Calculated properties

Crystal  Space group  System  Method  Result
Ge  Fd-3m  interstitial Pd at the 30° Shockley partial, Burgers vector 1/6⟨112⟩, line along ⟨110⟩, glide plane (111), core structure: glide set, with its core atoms paired along the line, one defect per 16.1 Å of line  DFT (r2SCAN)  distance between Pd and its closest neighboring atom at the core, charge 0 2.43 Å; Löwdin Q(Pd), core site, charge state 0 0.37 e; separation between the most favourable binding site and the centre of the dislocation core in charge state 0 1.1 Å; ΔV/V (Voronoi) of its most favorable site in the clean core (q = 0) 4.1 %
cubic iridium  #225  substitutional Pd on the Ir site at the 1/2⟨110⟩ edge dislocation, Burgers vector b = 1/2⟨110⟩, ξ = ⟨112⟩, glide on (111), linear defect density of 1 per 9.4 Å  DFT (PBEsol)  shortest interatomic distance to Pd in the bulk crystal 2.73 Å; Löwdin atomic charge on Pd (bulk) 0.24 e
cubic tungsten  #229  Pd_W at a ⟨100⟩-type edge dislocation, b = ⟨100⟩, ξ ∥ ⟨011⟩, (011) glide plane, defect repeated periodically every 8.9 Å along the line  DFT (PBEsol)  dNN(Pd) at the dislocation core 2.57 Å; Löwdin charge on Pd at the dislocation core 0.34 e; distance of the lowest-energy site from the dislocation core centre 1.6 Å; ΔV/V (Voronoi) of its most favorable site in the clean core -5.7 %